Computed values

Within HSE06, Ti at the Hf position in CaHfCu₄Al₂ in P6̄m2, no. 187 (1 out of 4) is found to have an energy of substitution of 0.32 eV.